Computed values

We ran r2SCAN on r2SCAN+rVV10 geometries on an O atom (in BrHOSb; bonded to H and Sb; accepting an H bond from O, donating an H bond to O) of the adsorbed product of the step O-SbBr2* + H2O → O-SbBr(OH)* + HBr (earlier: SbBr3 binds at O-H and loses Br as HBr) on α-cristobalite SiO2(101) with 4.9 single silanols per nm² (coverage 0.61 per nm²) (remark: the product may have lower forms; less sure, as electrons probably drifted into a level that the hole pulls down) and found that its Bader charge of O with the core hole (hole charge included) is -0.79 e and its Bader electron gain ΔN of the adsorbate in response to core ionization (overestimates the transferred charge) is 0.17.
When the complex formed by P on the Si site and a Si vacancy in ZrSiO$_{4}$ (zirconium orthosilicate) (I4$_{1}$/amd) (q = -3) is calculated with r2SCAN, the Bader atomic charge at a single O site (distance to defect centre: 1.8 Å) is -1.49 e, the Bader atomic charge at a single O site (distance to defect centre: 1.9 Å) is -1.16 e, the q$_{Bader}$(O) averaged over 2 atoms 2.1 Å from the defect center is -1.50 e, the q$_{Bader}$(O) averaged over 2 atoms 2.2 Å from the defect center is -1.16 e, the Bader atomic charge at a single Zr site (distance to defect centre: 2.6 Å) is 2.70 e and the Bader atomic charge at a single Zr site (distance to defect centre: 2.8 Å) is 2.65 e.
We ran r2SCAN on an added oxygen atom in amorphous Ti$_{35}$Al$_{15}$N$_{50}$ (in one cell, at the most stable site, with nearby atoms Al 1.76, Ti 1.93, Al 2.00 Å away) (remark: a most stable site has a host atom moved to another place, and a lower one may have been missed; a learned potential made the glass) and found that its QTAIM charge on O is -1.54 e, its approximate partial volume of O is 8.9 Å^3, its change in supercell magnetic moment upon O insertion is -0.27 μB and its largest displacement of any host atom (here N) is 3.03 angstrom.
When a surface O atom (bonded to 2 In, and to Si of the adsorbate; level with the adsorbate-free surface's top heavy atom) beside the adsorbed product of the step O-H* + SiH(NMe2)3 → O-SiH(NMe2)2* + HNMe2 on bixbyite-phase In$_{2}$O$_{3}$(111) after hydroxylation, with 3.4 OH/nm² in bridging positions (areal coverage of 0.56 per square nanometer) is calculated with r2SCAN on r2SCAN+rVV10 geometries (remark: the product may have lower forms), the ground-state q$_{Bader}$(O) is -1.51 e and the Bader charge of O with the core hole (hole charge included) is -0.89 e.
We ran r2SCAN on the complex formed by Li on the Ga site and S on the O site in β-gallia (charge state +2, Ga site with 6 O neighbours at 1.94–2.07 Å and O site with 4 Ga neighbours at 1.87–2.07 Å) and found that its Bader atomic charge at a single O site (distance to defect centre: 4.0 Å) is -1.29 e.
When an O atom (bonded to H and O, and to Ti of the surface; donating an H bond to O) of intact adsorbed H2O2 on bare anatase TiO2(101) (coverage 0.86 per nm²) is calculated with r2SCAN on r2SCAN+rVV10 geometries (remark: less sure, as electrons probably drifted into a level that the hole pulls down), the Bader charge of O with the core hole (hole charge included) is -0.48 e and the Bader electron gain ΔN of the adsorbate in response to core ionization (overestimates the transferred charge) is 0.22.
We ran r2SCAN on r2SCAN+rVV10 geometries on a surface O atom (bonded to H and 2 Zr, and to Hf of the adsorbate; 0.2 Å above the adsorbate-free surface's top heavy atom) beside the adsorbed product of the step O-Hf(C5H5)(NMe2)2* + H2O → O-Hf(C5H5)(NMe2)(OH)* + HNMe2 (earlier: HfCp(NMe2)3 binds at O-H and loses NMe2 as HNMe2) on hydroxylated (001) face of monoclinic-phase ZrO$_{2}$ bearing 7.5 bridging OH groups per square nanometer (areal coverage of 0.93 per square nanometer) (remark: the product may have lower forms) and found that its ground-state q$_{Bader}$(O) is -1.36 e and its Bader charge of O with the core hole (hole charge included) is -0.85 e.
We ran r2SCAN on O_C at the (111) CTB in C (carbon) (Fd$\bar{3}$m) (q = 0) and found that its Bader charge of O at the site nearest the fault plane is -1.08 e, its d$_{NN}$(O), site closest to fault plane is 1.423 angstrom, its oxygen Bader net charge away from the fault (bulk-like site) is -1.08 e, its nearest-neighbor distance of O far from the fault is 1.421 angstrom and its relaxation volume Ω$_{rel}$ in the bulk-like region distant from the fault is 4.3 Å^3.
We ran r2SCAN on the complex formed by B on the Si site and a Si-on-Hf antisite in hafnon (hafnium orthosilicate) (charge -1, atom: O with 1 B at 1.45 Å and 2 Hf at 2.11 to 2.19 Å, 1.4 Å from the defect) and found that its O Bader charge q (ground state) is -1.44 e and its Bader charge difference Δq of O (defective minus pristine crystal) is 0.04 e.
We ran r2SCAN on r2SCAN+rVV10 geometries on an O atom (bonded to C and Hf; O-C 1.40 Å, O-Hf 1.93 Å) of intact adsorbed Hf(OiPr)4 on amorphous Al2O3 with 7.2 OH per nm² (coverage 0.45 per nm²) (remark: one small patch, and a learned potential made the glass; the surface is metastable, as it has a lower form) and found that its ground-state q$_{Bader}$(O) is -1.23 e, its Bader charge of O with the core hole (hole charge included) is -0.71 e and its Bader electron gain ΔN of the adsorbate in response to core ionization (overestimates the transferred charge) is 0.11.
When the complex formed by Sc on the Hf site and Si on the Hf site in ordered Hf$_{0.5}$Zr$_{0.5}$O$_{2}$ (Pc) (polar orthorhombic phase, Hf and Zr in alternate (001) planes, charge -1, atom: O with 2 Zr at 2.05 to 2.15 Å, 1 Sc at 2.06 Å and 1 Si at 2.66 Å, 2.1 Å from the defect) is calculated with r2SCAN, the O Bader charge q (ground state) is -1.29 e and the Bader charge difference Δq of O (defective minus pristine crystal) is 0.05 e.
When the complex formed by Ca on the Hf site and interstitial Li in m-hafnium dioxide (q = -1) is calculated with r2SCAN, the q$_{Bader}$(O) averaged over 2 atoms 1.8 Å from the defect center is -1.33 e, the Bader atomic charge at a single O site (distance to defect centre: 2.0 Å) is -1.38 e, the Bader atomic charge at a single O site (distance to defect centre: 2.4 Å) is -1.35 e, the average Bader charge of 2 O atoms 2.9 Å from the defect center (lower-valued of 2 types at that distance) is -1.35 e, the net Bader charge of one oxygen atom located 2.9 Å from the center of the defect, for the higher-valued of 2 kinds of site there is -1.29 e and the Bader atomic charge at a single Hf site (distance to defect centre: 3.0 Å) is 2.64 e.